{"formula": "HfZrO4", "sg": "No. 7", "xc": "PET-OMat-S (machine-learned potential)", "volume [Å³/atom]": 11.4}